{"compound": "InCrF6(01-12) surface", "space_group": "R-3", "method": "DFT (r2SCAN)", "specific surface energy [J/m^2]": 0.79}
{"compound": "BeSnAsP(100) surface", "space_group": "Cc", "method": "DFT (r2SCAN)", "remark": "may be polar", "specific surface energy [J/m^2]": 0.93}
{"compound": "C36N2S5(201) surface", "space_group": "C2", "method": "r2SCAN+rVV10", "remark": "may be polar", "specific surface energy [J/m^2]": 0.24}
{"compound": "MnCo3(20-21) surface", "space_group": "P63/mmc", "method": "DFT (r2SCAN)", "specific surface energy [J/m^2]": 1.01}
{"compound": "NbSe3(10-2) surface", "space_group": "P21/m", "method": "r2SCAN+rVV10", "remark": "perhaps lowered by a distortion", "specific surface energy [J/m^2]": 0.33}
{"compound": "ScMnNi4", "space_group": "F-43m", "system": "(210) surface", "method": "DFT (r2SCAN)", "specific surface energy [J/m^2]": 2.23}
{"compound": "KSbTeSe(100) surface", "space_group": "P21/c", "method": "r2SCAN+rVV10", "specific surface energy [J/m^2]": 0.16}
{"compound": "Rb3K11(Se3)(PO4)4(120) surface", "space_group": "P1", "method": "DFT (r2SCAN)", "specific surface energy [J/m^2]": 0.34}
{"compound": "Ba2AuSb", "space_group": "Fm-3m", "system": "(110) surface", "method": "r2SCAN+rVV10", "specific surface energy [J/m^2]": 0.63}
{"compound": "CuSnCl3(02-21) surface", "space_group": "R-3c", "method": "r2SCAN+rVV10", "specific surface energy [J/m^2]": 0.23}
{"compound": "Zr3TaOs3Si2(11-20) surface", "space_group": "P-62m", "method": "DFT (r2SCAN)", "specific surface energy [J/m^2]": 2.45}
{"compound": "Mg3In4Te9", "space_group": "C2", "system": "(11-1) surface", "method": "r2SCAN+rVV10", "specific surface energy [J/m^2]": 0.50}